Simulation summary

Formula & Space group & System & Theory & Remark & Result \\
\hline
InCu & Imma, No. 74 & - & optB88-vdW & - & density of states within about 0.2 eV of the Fermi level 0.301 states/eV per atom; mean Fermi velocity 10.45 10⁵ m/s \\
SiS$_2$ & Pa$\bar{3}$, No. 205 & - & LDA (VWN) & doubtful: it includes the strain energy of another functional's geometry & energy relative to the I-42d structure 339.2 meV/atom \\
Mo$_3$WS$_8$ & Imm2, No. 44 & - & GFN1-xTB (tight binding) & doubtful: it relaxed to a cell whose proportions differ from the given one's by over 8% & volume 17.6 Å³/atom \\
YGa3N4 & Pm-3m & - & SevenNet-0+D3(BJ) (machine-learned potential) & - & volume 11.2 Å³/atom \\
HfWO$_4$ & Pnc2, No. 30 & - & DFT (PBEsol) & - & density 10.15 g/cm³; mean distance to the nearest neighbour 2.002 Å; lattice constant a 5.104 Å; lattice constant b 4.729 Å; lattice constant c 5.781 Å; mean distance from the Hf site to its 6 nearest neighbours 2.093 Å \\
B$_6$P$_5$N & Cm, No. 8 & [100]–[010] shear strain: +1.5% & DFT-LDA & - & calculated band gap 1.16 eV \\
SnSi$_3$ & R3m, No. 160 & - & r2SCAN meta-GGA & - & volume 23.5 Å³/atom \\
In2AlAs2Sb & P3m1 & at 4 GPa & DFT (PBEsol) & - & change in volume -6.228 % \\